First-principles data

When the (001) surface of InSn2Br5 in I4/mcm is calculated with r²SCAN+rVV10, the energy of adsorption of CO using the density functional chosen for this attempt is -0.144 eV and the CO bond length after adsorption is 1.126 Å.

We ran r²SCAN+rVV10 on the (010) surface of Br3HgK in C2/c, monoclinic and found that its energy of adsorption of CO using the density functional chosen for this attempt is -0.261 eV.

When the (01-12) surface of MgHfBr6 in R-3 is calculated with r²SCAN+rVV10, the energy of adsorption of CO using the density functional chosen for this attempt is -0.61 eV.